Computed values

Task: estimate the DFT (LDA) result for Hg_Cd in C6Cd2N6Ru (P-31m, trigonal) (site fraction 1/6).
Answer: calculated largest energy gap near the Fermi level 2.106 eV and calculated occupied-unoccupied gap 2.106 eV

Q: What does DFT-r2SCAN give for the (101) surface of Cd2GeSe4 (I-42m) (10.5 Å film)?
A: The ionization potential is 6.07 eV.

Task: estimate the rev-vdW-DF2 result for a (001) film of PbCl2 (about 9 Å thick, with F for the outermost Cl).
Answer: ionization potential 6.60 eV

Q: What does DFT-HSE06 give for V_Hf^{0} in HfMgN4Sc2 (P2/m, monoclinic) (32-atom supercell, referenced to the pure elements) (remark: doubtful: it includes the strain energy of another functional's geometry)?
A: The ΔEf is 13.36 eV.

Q: What does WC give for the (001) surface of SnS (P212121) (13.9 Å film)?
A: The E_vac − E_CBM is 3.58 eV.
Experimentally, SnS (Pnma) has an electron affinity of 3.65 eV (single crystal, 300 K, XPS and IPES).

Task: estimate the WC result for the (010) surface of MoRuAl4 (Cmmm) (16.9 Å film).
Answer: work function 3.84 eV

Task: estimate the DFT-PBEsol result for Ta_Nb (site 2 of 5) in InMoNb14 (P4/mmm, tetragonal) (site fraction 1/28).
Answer: electronic density of states near the Fermi level (within about 0.4 eV) 1.058 states/eV per atom

Q: What does AM05 give for a (110)-oriented surface of CrFe2V (F-43m, cubic) (6.0 Å thin film) (remark: doubtful)?
A: The work function is 4.59 eV.

Task: estimate the DFT-r2SCAN result for a (100)-oriented surface of Co3Mn4Rh (I4/mmm, tetragonal) (10.1 Å thin film).
Answer: total magnetic moment per atom 2.40 μB/atom

Q: What does DFT-HSE06 give for SrPO3F (strontium monofluorophosphate) (P21/c, monoclinic)?
A: The calculated bandgap energy is 7.33 eV.

Q: What does DFT (LDA) give for a 2D slab of Mo2Se3Te (Pm, monoclinic) (3 ML) (remark: doubtful)?
A: The work function is 5.39 eV.

Task: estimate the DFT-r2SCAN result for Li_Mg (8-fold site) in Au3Mg5 (P63/mcm, hexagonal) (site fraction 1/20) (remark: doubtful).
Answer: electronic density of states near the Fermi level (within about 0.4 eV) 0.299 states/eV per atom

Task: estimate the DFT-HSE06 result for the (001) surface of CoPt2 (I41/amd) (11.4 Å film).
Answer: total magnetic moment per atom 0.95 μB/atom

Q: What does DFT-r2SCAN give for In_Hg (site 1 of 2) in HgTe2Zn (P2, monoclinic) (site fraction 1/6)?
A: The a is 6.409 Å, the unit cell dimension b is 6.383 Å, the c lattice constant is 9.988 Å, the mean distance between the dopant and its 4 nearest neighbours is 2.909 Å and the lattice volume change on a per-atom basis is 1.482 %.

Q: What does DFT-r2SCAN give for As6Mo3Nb (Cm, monoclinic)?
A: The a is 13.32 Å, the unit cell dimension b is 3.332 Å and the c lattice constant is 9.666 Å.

Q: What does mTASK give for GdNbO4 (P2/c)?
A: The total magnetic moment per atom is 1.17 μB/atom.